Within LDA, a neutral sulfur vacancy defect (Vac_{S}) (site 3 of 3) in ordered Hg0.25Zn0.75S0.75Te0.25 (No. 8) (32-atom supercell, elemental reference states) (remark: doubtful: it includes the strain energy of another functional's geometry) is found to have a defect formation enthalpy ΔHf of 3.69 eV. Within MACE-MPA-0 (machine-learned potential), a neutral Ni-on-Co antisite in CoPdNi2 (Cm) (36-atom cell, from the pure elements) is found to have a defect formation enthalpy ΔHf of 0.11 eV. Within PBEsol, a neutral Ar interstitial in Sr2Ir2GaSi (P4mm) (24-atom cell, from the pure elements) is found to have a defect formation enthalpy ΔHf of 2.60 eV. A neutral Nb vacancy (site 1 of 2) in Ti3Nb2Ru6Al (Pmm2) (24-atom cell, from the pure elements) was studied in r²SCAN, where its defect formation enthalpy ΔHf equals 2.67 eV. A neutral magnesium vacancy defect (Vac_{Mg}) in SrMg2Pd (No. 63) (32-atom supercell, elemental reference states) was studied in r²SCAN+D3(BJ)-ATM+SOC (remark: doubtful: it includes the strain energy of another functional's geometry), where its defect formation enthalpy ΔHf equals 1.30 eV. A neutral iron vacancy defect (Vac_{Fe}) (next to 2 Mn and 6 Si) in MnFeSi (No. 156) (36-atom supercell, elemental reference states) was studied in PBEsol (remark: not the ground state), where its defect formation enthalpy ΔHf equals 2.09 eV. Neutral antisite sulfur on the palladium sublattice (S_{Pd}) in LaPd3S4 (No. 223) (32-atom supercell, elemental reference states) was studied in optB88-vdW (remark: doubtful: it includes the strain energy of another functional's geometry), where its defect formation enthalpy ΔHf equals 1.24 eV. Within r²SCAN, a neutral zinc vacancy defect (Vac_{Zn}) (4-fold site) in Sr2PtZn3Ga4 (No. 115) (30-atom supercell, elemental reference states) is found to have a defect formation enthalpy ΔHf of 0.67 eV. A neutral indium vacancy defect (Vac_{In}) (site 3 of 5) in In5GaSe4S2 (No. 156) (36-atom supercell, elemental reference states) was studied in r²SCAN+rVV10, where its defect formation enthalpy ΔHf equals 2.85 eV. Within r²SCAN, a neutral sulfur vacancy defect (Vac_{S}) in ordered CuS0.5Te0.5 (No. 122) (32-atom supercell, elemental reference states) is found to have a defect formation enthalpy ΔHf of 1.70 eV. A neutral scandium interstitial (Sc_{i}) in NaScPb2O6 (No. 146) (30-atom supercell, elemental reference states) was studied in LDA (remark: doubtful: it includes the strain energy of another functional's geometry), where its defect formation enthalpy ΔHf equals -6.46 eV. A neutral selenium vacancy defect (Vac_{Se}) (site 2 of 4) in ordered GaTe0.125Se0.5S0.375 (No. 156) (48-atom supercell, elemental reference states) was studied in HSE06+D3(BJ) (remark: doubtful: it includes the strain energy of another functional's geometry), where its defect formation enthalpy ΔHf equals 3.39 eV.